Computed values

* Hf$_2$TiS$_5$Se (P3m1), in the Hf$_2$SnS$_5$Se lattice: rev-vdW-DF2 median energy of optical transitions 2.625 eV
* rhombohedral silver bismuth selenide, P = 1.5 GPa: DFT (PBEsol) median energy of optical transitions 2.120 eV
* AuCl$_3$ (gold trichloride) (P2$_1$/c): rev-vdW-DF2 median energy of optical transitions 3.808 eV
* Na2BeGeP2 (P3m1), on the lattice of Na2BeGeAs2: DFT (r2SCAN) median energy of optical transitions 3.942 eV
* Cu$_2$B$_2$S$_3$Se (Pc), uniaxially strained by +3% along [100]: AM05+U median energy of optical transitions 5.458 eV, strain energy 6.293 meV per atom, uniaxial normal stress (compression negative) 4.751 GPa
* Mg$_8$Si$_3$GeO$_{16}$ (Pm): mTASK median energy of optical transitions 15.92 eV
* SiC2N4 (Pn-3m), +1.2% biaxial strain in the (111) plane: DFT (PBEsol) median energy of optical transitions 5.949 eV, strain energy 0.007 meV per atom, average in-plane normal stress (+ tensile, − compressive) -0.022 GPa
* Al6NP4As (P3m1), at 4 GPa: MS1 median energy of optical transitions 5.642 eV
* Sr$_2$BiSbO$_6$ (R$\bar{3}$): HLE17 median energy of optical transitions 7.304 eV
* Sc4In3N7 (I4/mmm), at 12 GPa: DFT (PBEsol) median energy of optical transitions 5.085 eV
* H$_2$Ca$_2$O$_3$ (P$\bar{3}$m1), uniaxially strained by -1.6% along [11$\bar{2}$0]: HSE06+BSE median energy of optical transitions 9.035 eV
* LiSeAsS (Cm), -0.5% biaxial strain parallel to (100): HSE06+BSE median energy of optical transitions 1.649 eV
* Sr3GeO (Pnma), at 2 GPa: DFT (r2SCAN) median energy of optical transitions 2.591 eV
* AlB$_2$N$_2$P (P3m1): OFR2 median energy of optical transitions 7.473 eV
* Cu$_2$SiSe$_3$ (Cc), +4.5% biaxial strain parallel to (100): MS1 median energy of optical transitions 3.231 eV
* Hf3ZrSe8 (R-3m): DFT (r2SCAN) median energy of optical transitions 3.589 eV
* filled β-cristobalite-type CsTaN2 (Fd-3m): DFT (LDA) median energy of optical transitions 4.521 eV, Voigt-Reuss-Hill Poisson ratio ν$_{VRH}$ 0.373, speed of sound (longitudinal, polycrystalline) 4.874 km/s, aggregate shear-wave velocity V$_S$ 2.194 km/s, θ$_D$^el 265.1 K
* SbP3 (R3): HSE06+BSE median energy of optical transitions 2.776 eV
* TlZnI$_3$ (C2/m): rev-vdW-DF2 median energy of optical transitions 5.007 eV, orientationally averaged effective hole mass (harmonic average) 0.861 m0
* Hg2Cd2S3Se (Pmm2): DFT (PBEsol) median energy of optical transitions 3.186 eV
* Sr$_2$OTe (P4/nmm), P = 4 GPa: MS2 median energy of optical transitions 6.040 eV
* Ca3PSb (Pmmn), on the lattice of Sr3PSb: TASK median energy of optical transitions 4.417 eV
* Na$_2$TaVS$_4$ (P$\bar{6}$): DFT (r2SCAN) (remark: doubtful: two programs disagree under PBEsol) median energy of optical transitions 2.742 eV
* CS$_2$ (carbon disulphide) (Cmce), biaxially strained by -2.4% in the (001) plane, cell otherwise fixed: r2SCAN+D3(BJ) median energy of optical transitions 4.337 eV, strain energy 1.778 meV per atom, average in-plane normal stress (+ tensile, − compressive) -0.401 GPa
* SiH$_4$ (monosilane) (C2/c), P = 4 GPa: HSE06+BSE median energy of optical transitions 7.244 eV
* CN$_2$OTe$_2$ (P2$_1$2$_1$2$_1$): rev-vdW-DF2 median energy of optical transitions 1.840 eV
* SO$_2$ (sulphur dioxide) (Aea2): r2SCAN+D3(BJ) median energy of optical transitions 9.460 eV
* GeS (Amm2), on the lattice of SnS: rev-vdW-DF2 median energy of optical transitions 3.005 eV
* LiAg$_2$Cl$_3$ (Fmmm): hybrid DFT (HSE06) median energy of optical transitions 9.867 eV
* Ta$_2$O$_5$ (tantala) (C2/m): TPSS median energy of optical transitions 7.129 eV
* Zn$_5$CdGeO$_8$ (Immm), in the Zn$_5$CdSnO$_8$ lattice: DFT (r2SCAN) median energy of optical transitions 8.298 eV
* Ga$_5$N$_3$As$_2$ (C2): DFT (r2SCAN) median energy of optical transitions 5.230 eV